First-principles data

Q: What does DFT-r2SCAN give for an O atom (bonded to 1 Ga and 2 Zn; to 1 Ga and 3 Zn without the defect; 3.80 Å from the defect) at interstitial H (charge -1; as a hydroxyl; nearest metals Zn at 2.2 Å, Ga at 2.4 Å, Ga at 2.6 Å, In at 2.7 Å and Ga at 3.1 Å) in amorphous InGaZnO4 (remark: such values missed their lab check; a learned potential made the glass; the structure isn't a minimum in HSE06; metals trap two of the electrons, and in HSE06 such forms are almost never as stable as charge +1; includes a lasting rearrangement of the glass)?
A: The quadrupole coupling C_Q of ¹⁷O is 4.20 MHz and the field-gradient asymmetry η is 0.69.